Computed values

compound; system; theory; remark; ΔG at 25 °C from the lower to the upper of the two points defining the ωB97M-V barrier [kJ/mol]
aqueous cleavage of the Si-O bond of Si(OH)3-OAs(OH)2 (a cluster model of arsenic-doped oxide) by water; in neat water with 3 additional explicit waters, associative route; B3LYP-D4/C-PCM; this method missed its lab check; 78.5